DFT results

low-density non-crystalline InGaZnO<sub>4</sub> (mass density 4.75 g/cm³), Zn atom (neighbours O at 1.86, 1.87 and 1.94 Å; nearest metal Zn at 3.07 Å; 2.03 Å from the defect) at an O vacancy (charge +2; the missing O was bonded to 1 In and 3 Zn; nearest metals In at 2.0 Å, Zn at 2.0 Å, Zn at 2.3 Å, Zn at 3.1 Å and Zn at 3.2 Å) | r2SCAN ΔSCF (remark: not checked against measurements; a learned potential made the glass; without the cell's charged background, about 0.2 eV higher per unit of positive charge) | Zn 2p core-level binding energy shift relative to the Zn average in the defect-free film 0.67 eV